DFT results

1. Cs3Rb3Cl3IBr2 (Cmm2, #35): LDA (remark: doubtful: it includes the strain energy of another functional's geometry) formation energy referenced to the P4mm phases of CsRbClBr and CsRbClI 5.494 meV atom⁻¹